| formula | system | method | remark | result |
|---|---|---|---|---|
| dehydrated a-SiO2 (strained, exposed Si sites, 1.4 free OH nm⁻²) | C atom (bonded to H and 2 O) of intact adsorbed HCOOH, coverage 0.69 per nm² | r2SCAN on r2SCAN+rVV10 geometries | one small patch, and a learned potential made the glass; the surface is metastable, as it has a lower form; at best metastable, as a reacted form is lower; less sure, as electrons probably drifted into a level that the hole pulls down | QTAIM charge of C in the presence of the core hole, including the hole's charge 0.47 e; Bader electrons gained by the adsorbate upon core-hole creation (overestimates the charge transfer) 0.57 |
| Ru(0001), with a quarter layer of O in hcp hollows (2×2) | C atom (bonded to H, C and S, and to Ru of the surface) of intact adsorbed thiophene, coverage 0.99 per nm² | r2SCAN on r2SCAN+rVV10 geometries | partly dissociated, with a bond stretched by over 18%; a bond of the surface opens | Q_Bader of C (ground state) -0.26 e; QTAIM charge of C in the presence of the core hole, including the hole's charge -1.13 e; Bader electrons gained by the adsorbate upon core-hole creation (overestimates the charge transfer) 0.84 |
| bare amorphous InGaZnO4 | C atom (in C9H17N2Zr; bonded to H, 2 C and Zr; one of 5 alike) of reacted ZrCp(NMe2)3 (split into C9H17N2Zr (on O and Zn) and C2H6N (on Ga)), coverage 0.86 per nm² | r2SCAN on r2SCAN+rVV10 geometries | one small patch, and a learned potential made the glass; other products may be lower | Q_Bader of C (ground state) -0.14 e; QTAIM charge of C in the presence of the core hole, including the hole's charge -1.27 e; Bader electrons gained by the adsorbate upon core-hole creation (overestimates the charge transfer) 0.22; max–min spread in initial-state C 1s chemical shifts among like atoms 0.12 eV |
| Mo(110) with half a monolayer of O adsorbed at three-fold hollows in a (2×1) pattern | C atom (in C4H10Ga; bonded to 3 H and C; one of 2 alike) of reacted GaEt3 (split into C4H10Ga (on O) and C2H5 (on Mo)), coverage 0.89 per nm² | r2SCAN on r2SCAN+rVV10 geometries | other products may be lower; the hole is probably overscreened in this small cell | QTAIM charge of C in the presence of the core hole, including the hole's charge -1.10 e; Bader electrons gained by the adsorbate upon core-hole creation (overestimates the charge transfer) 0.34 |
| Si(110), with one H on each top Si atom | C atom (in C3H9Si; bonded to 3 H and Si; one of 3 alike) of the adsorbed product of the step Si-H* + SiMe3(NMe2) → Si-SiMe3* + HNMe2, coverage 0.80 per nm² | r2SCAN on r2SCAN+rVV10 geometries | the product may have lower forms | Q_Bader of C (ground state) -0.72 e; QTAIM charge of C in the presence of the core hole, including the hole's charge -1.41 e; Bader electrons gained by the adsorbate upon core-hole creation (overestimates the charge transfer) 0.45 |
| hydroxylated α-Al2O3(0001) surface with 15.3 bridging OH groups per nm² | C atom (in C3H9Al, which has no bond to the surface; bonded to 3 H and Al; one of 3 alike) of the adsorbed product of the step O-SiMe3* + Al2Me6 → O-Al2Me5* + SiMe4 (earlier: SiMe3(NMe2) binds at O-H and loses NMe2 as HNMe2), coverage 0.73 per nm² | r2SCAN on r2SCAN+rVV10 geometries | the product may have lower forms | Q_Bader of C (ground state) -0.72 e; QTAIM charge of C in the presence of the core hole, including the hole's charge -1.38 e; Bader electrons gained by the adsorbate upon core-hole creation (overestimates the charge transfer) 0.07; max–min spread in initial-state C 1s chemical shifts among like atoms 0.34 eV |
| Ir(111), with a quarter layer of O in fcc hollows (2×2) | C atom (bonded to 3 H and N; C-N 1.45 Å; one of 2 alike) of intact adsorbed Ta(NMe2)5, coverage 0.98 per nm² | r2SCAN on r2SCAN+rVV10 geometries | at best metastable, as a reacted form is lower | Q_Bader of C (ground state) 0.35 e; QTAIM charge of C in the presence of the core hole, including the hole's charge -0.78 e; Bader electrons gained by the adsorbate upon core-hole creation (overestimates the charge transfer) 0.46 |
| CoSi2(111) without adsorbates, its outer trilayer consisting of one Co plane between two Si planes | C atom (bonded to 3 H and N; C-N 1.49 Å; one of 8 alike) of intact adsorbed Ta(NMe2)5, coverage 0.91 per nm² | r2SCAN on r2SCAN+rVV10 geometries | at best metastable, as a reacted form is lower | Q_Bader of C (ground state) 0.31 e; QTAIM charge of C in the presence of the core hole, including the hole's charge -0.82 e; Bader electrons gained by the adsorbate upon core-hole creation (overestimates the charge transfer) 0.40; max–min spread in initial-state C 1s chemical shifts among like atoms 0.57 eV |
| bare TiN(100) | C atom (in C4F6; bonded to F and 2 C; one of 2 alike) of reacted octafluorocyclobutane (split into C4F6 (on Ti) and 2 × F (on Ti)), coverage 0.86 per nm² | r2SCAN on r2SCAN+rVV10 geometries | other products may be lower; a charge-transfer final state, so the main line may lie higher | QTAIM charge of C in the presence of the core hole, including the hole's charge -0.35 e; Bader electrons gained by the adsorbate upon core-hole creation (overestimates the charge transfer) 0.94 |
| uncovered (111) face of copper | C atom (bonded to 3 H and N; one of 3 alike) of intact adsorbed NMe3, coverage 1.14 per nm² | r2SCAN on r2SCAN+rVV10 geometries | - | Q_Bader of C (ground state) 0.29 e; QTAIM charge of C in the presence of the core hole, including the hole's charge -0.80 e; Bader electrons gained by the adsorbate upon core-hole creation (overestimates the charge transfer) 0.35 |
| 4H-SiC | C_i-H_i, 4H polytype, charge +1, on the C site with 4 Si at 1.88 to 1.90 Å, atom: C with 1 C at 1.34 Å and 2 Si at 1.81 to 1.84 Å, bonded to the defect's own C | DFT-r2SCAN | - | QTAIM atomic charge of C in the ground state -1.31 e |
| uncovered (0001) face of cobalt | C atom (in C4H9S; bonded to 2 H, C and S) of reacted BuSH (split into C4H9S (on Co) and H (on Co)), coverage 1.19 per nm² | r2SCAN on r2SCAN+rVV10 geometries | other products may be lower | Q_Bader of C (ground state) -0.06 e; QTAIM charge of C in the presence of the core hole, including the hole's charge -1.04 e; Bader electrons gained by the adsorbate upon core-hole creation (overestimates the charge transfer) 0.67 |
| hydroxylated monoclinic HfO2 (-111) facet with 2.3 terminal OH and 2.3 μ-OH groups per nm² | C atom (in C4H10O3P; bonded to 2 H, C and P) of reacted BuPO3H2 (split into C4H10O3P (on Hf) and H (on O)), coverage 0.76 per nm² | r2SCAN on r2SCAN+rVV10 geometries | other products may be lower | Q_Bader of C (ground state) -0.65 e; QTAIM charge of C in the presence of the core hole, including the hole's charge -1.37 e; Bader electrons gained by the adsorbate upon core-hole creation (overestimates the charge transfer) 0.13 |
| clean β-Si3N4(0001) slab | C atom (bonded to 3 H and N; 1.9 Å above the adsorbate-free surface's top heavy atom) of intact adsorbed SiMe3(NMe2), coverage 0.67 per nm² | r2SCAN on r2SCAN+rVV10 geometries | the surface is metastable, as it has a lower form; at best metastable, as a reacted form is lower | Q_Bader of C (ground state) 0.18 e; QTAIM charge of C in the presence of the core hole, including the hole's charge -0.86 e; Bader electrons gained by the adsorbate upon core-hole creation (overestimates the charge transfer) 0.15 |
| clean RuAl(110) surface | C atom (in C3H9OSi; bonded to 3 H and Si; one of 3 alike) of reacted SiMe3(OMe) (split into C3H9OSi (on Al and Ru) and CH3 (on Al and Ru)), coverage 1.00 per nm² | r2SCAN on r2SCAN+rVV10 geometries | other products may be lower; the hole is probably overscreened in this small cell | QTAIM charge of C in the presence of the core hole, including the hole's charge -1.46 e; Bader electrons gained by the adsorbate upon core-hole creation (overestimates the charge transfer) 0.35 |
| uncovered (110) face of tungsten | C atom (bonded to 2 H, C and Ru; one of 2 alike) of intact adsorbed tricarbonyl(2,3-dimethylbutadiene)ruthenium, coverage 0.88 per nm² | r2SCAN on r2SCAN+rVV10 geometries | at best metastable, as a reacted form is lower | Q_Bader of C (ground state) -0.17 e; QTAIM charge of C in the presence of the core hole, including the hole's charge -1.20 e; Bader electrons gained by the adsorbate upon core-hole creation (overestimates the charge transfer) 0.81; max–min spread in initial-state C 1s chemical shifts among like atoms 0.07 eV |
| gaseous (tert-butyl)phosphine (PH2(tBu)) | C atom (bonded to 3 C and P), isolated molecule | r2SCAN on r2SCAN+rVV10 geometries | - | Q_Bader of C (ground state) -0.37 e; QTAIM charge of C in the presence of the core hole, including the hole's charge -1.25 e |
| hydroxylated (-111) surface of monoclinic ZrO2 with 4.5 bridging OH groups per nm² | C atom (bonded to 2 C and O) of intact adsorbed acetylacetone (enol), coverage 0.75 per nm² | r2SCAN on r2SCAN+rVV10 geometries | at best metastable, as a reacted form is lower; a bond of the surface opens | Q_Bader of C (ground state) 0.33 e; QTAIM charge of C in the presence of the core hole, including the hole's charge -0.61 e; Bader electrons gained by the adsorbate upon core-hole creation (overestimates the charge transfer) 0.21 |